Calculated properties

Calculations on hexagonal TiMnAs (P-62m) with r2SCAN yield a formation enthalpy of -0.73 eV atom⁻¹.
With r2SCAN, we obtain for hexagonal NaLi2 (P63/mmc) a formation enthalpy of 0.04 eV atom⁻¹.
Calculations on monoclinic InAlSb2O8 (C2/c) with r2SCAN yield a formation enthalpy of -2.00 eV atom⁻¹.
With PBE, we obtain for SrAlF5 (C2/c) a formation enthalpy of -3.70 eV atom⁻¹.
With r²SCAN+rVV10, we obtain for rhombohedral Na3AlBr6 (R3) a formation enthalpy of -1.55 eV atom⁻¹.
Calculations on orthorhombic LaNi2Al3 (Cmcm) with r2SCAN yield a formation enthalpy of -0.65 eV atom⁻¹.
Calculations on monoclinic ZrPd2 (C2/m) (spin polarisation off) with r2SCAN yield a formation enthalpy of -0.72 eV atom⁻¹.
With r2SCAN, we obtain for rhombohedral ScAlO3 (R-3) a formation enthalpy of -3.51 eV atom⁻¹.
With r2SCAN, we obtain for cubic NaAg3S2 (Fd-3m) a formation enthalpy of -0.46 eV atom⁻¹.
With r²SCAN+rVV10, we obtain for triclinic Tl2BiCu3Se4 (P-1) a formation enthalpy of -0.32 eV atom⁻¹.
Calculations on tetragonal AcPd2Si2 (I4/mmm) with r2SCAN yield a formation enthalpy of -0.88 eV atom⁻¹.
Calculations on HoPtCuSi2 (P4/nmm) with PBEsol yield a formation enthalpy of -0.89 eV atom⁻¹.
Calculations on tetragonal Th2Zn4Sb3N2 (I4/mmm) with r2SCAN yield a formation enthalpy of -0.79 eV atom⁻¹.
Calculations on rhombohedral Tm2SiI2 (R-3m) with rev-vdW-DF2 yield a formation enthalpy of -1.14 eV atom⁻¹.
With r²SCAN+rVV10, we obtain for trigonal PbLa2I2 (P-3m1) a formation enthalpy of -1.38 eV atom⁻¹.
With r2SCAN, we obtain for β1-NiZn a formation enthalpy of -0.25 eV atom⁻¹.